When the gas-phase reaction ZnF2 → ZnF + F is calculated with RPBE//PBE0-D3(BJ), the reaction enthalpy at 298 K is 478.0 kJ/mol. When the gas-phase reaction Al(NMe2)3 + HF → AlF(NMe2)2 + HNMe2 is calculated with CCSD(T)//PBE0-D3(BJ) (remark: not checked against measurements), the reaction enthalpy at 298 K is -101.3 kJ/mol.